Computed values

crystal; symmetry; functional; remark; result
Rb4ZnSb2; R-3m, #166; r²SCAN; doubtful; orientationally averaged effective hole mass (harmonic average) 1.984 mₑ
MgScPtCu; F-43m, #216; HSE06; -; calculated VBM–CBM gap 0.00 eV